Computed values

At the RPBE level, diffusion of the pair of substitutional Cu and a vacancy on Si sites in bulk fluorite NiSi2 (remark: not checked against measurements) shows a migration barrier of 1.33 eV.